Calculations on Pca2₁ Hf0.5Zr0.5O2 with 3.12% Be on cation sites, compensated by vacancies on 1.56% of O sites ((111) epitaxial film, -2% biaxial strain, alloy modeled by one Zr16Hf15BeO63 SQS) with r2SCAN+rVV10 yield a Born effective charge Z* of Be (average) of 2.14 e, a Born effective charge Z* of Hf (average) of 5.22 e, a Born effective charge Z* of Zr (average) of 5.30 e and a Born effective charge Z* of O (average) of -2.62 e.
Calculations on beryllium-doped ZrO2, monoclinic P21/c polymorph, 3.12% cation-site substitution, 1.56% of O sites vacant as compensation (epitaxially strained to the (001) plane of the polar phase at -2% biaxial strain, in its own lowest-energy orientation, single Zr31BeO63 SQS) with r2SCAN+rVV10 yield a Born effective charge Z* of Be (average) of 2.01 e, a Born effective charge Z* of Zr (average) of 5.29 e and a Born effective charge Z* of O (average) of -2.63 e.